First-principles data

When Nb$_2$SnWS$_4$Se$_4$ (space group Pmm2) is calculated with PBE+D3(BJ) (remark: doubtful: the cell and its end members may not have kept one structure), the E$_{mix}$ (ref. NbWS$_2$Se$_2$ and NbSnS$_2$Se$_2$, both Pmm2) is 61.29 meV per atom.